compound, case, theory, remark, result
clean Ge(001)-(2×1), "reaction SiH3CH3(g) → SiH2CH3* + H* (dissociative adsorption) at the two atoms of one dimer (bare Ge and bare Ge), 2.56 nm² cell", rev-vdW-DF2//r²SCAN+rVV10, not checked against measurements, "adsorption energy before reaction (negative if bound) -0.38 eV; reaction energy with the separated reactants as the zero of energy, to the product -1.23 eV"
(101) surface of α-cristobalite SiO2 with a single-silanol density of 4.9 nm⁻², "etch step (*O)SiF3 + HF(g) → *OH + SiF4(g) (HF breaking the last Si-O back bond), 1.63 nm² cell", HSE06-D3(BJ)//r²SCAN+rVV10, not checked against measurements, reactant adsorption energy (negative if bound) -0.55 eV; reaction energy ΔEr (free reactants → free products) 0.06 eV; reaction energy before product desorption (relative to isolated reactants) -0.27 eV; energy required to desorb the volatile reaction product 0.33 eV
Si(001) surface with a 2×1 surface unit cell and H termination, "reaction SnCl4(g) + H* → SnCl3* + HCl(g) (exchange with a surface group; the two bonds swap partners) at a surface Ge atom next to Ge, 2.36 nm² cell", HSE06-D3(BJ)//r²SCAN+rVV10, not checked against measurements, adsorption energy before reaction (negative if bound) -0.55 eV
otherwise H-passivated Si(001)-2×1 surface with rebonded SB steps, "reaction Ga(C2H5)3(g) → Ga(C2H5)2* + C2H5* (dissociative adsorption) at two neighbouring rebonded atoms at a step's foot (bare Si and bare Si), 4.73 nm² cell", r²SCAN+rVV10, not checked against measurements, "adsorption energy before reaction (negative if bound) -1.04 eV; reaction energy with the separated reactants as the zero of energy, to the product -3.30 eV"
amorphous Si3N4 surface terminated with 4.3 NH2 and 4.3 NH per nm², "etch step (*N)3Si(NH2) + HF(g) → (*N)3SiF + NH3(g) (HF replacing NH2), at the Si that starts bonded to N at 1.72, N at 1.75, N at 1.77 and N at 1.77 Å, whose 1.72 Å bond breaks, 1.16 nm² cell", RPBE//r²SCAN+rVV10, "not checked against measurements; one patch of a glass that a learned potential made; one site of one small amorphous model; the surface is metastable, as it has a lower form", reactant adsorption energy (negative if bound) -0.65 eV
"H/Ge(001)-(2×1), H-covered everywhere but the reaction site", "reaction Si2H6(g) → SiH3* + SiH3* (dissociative adsorption; SiH3 goes to the Ge atom and SiH3 to the Sn atom) at the two atoms of one dimer (bare Ge and bare Sn), 2.56 nm² cell", HSE06-D3(BJ)//r²SCAN+rVV10 with a ωB97M-V cluster correction, not checked against measurements, "adsorption energy before reaction (negative if bound) -0.57 eV; reaction energy with the separated reactants as the zero of energy, to the product -2.00 eV"
"W(110), with half a layer of O in threefold hollows (2×1)", "etch step HCl(g) → Cl (on 3 W) + H (on 1 O) (HCl splitting its H-Cl bond, starting over W and O), 1.13 nm² cell", RPBE//r²SCAN+rVV10, not checked against measurements, adsorption energy before reaction (negative if bound) 0.12 eV; reaction energy with the separated reactants as the zero of energy -0.32 eV
"hydroxylated monoclinic HfO2(001), with 7.6 bridging OH per nm²", "reaction O-H* + SiMe3(NMe2) → O-SiMe3* + HNMe2 (first ligand exchange), 1.06 nm² cell", ωB97M-V//r²SCAN+rVV10, not checked against measurements, "adsorption energy before reaction (negative if bound) -0.95 eV; net reaction energy including product desorption, from separated reactants to separated products -1.12 eV; energy of the adsorbed products relative to the separated reactants, before desorption -1.55 eV; E_des (product) 0.43 eV"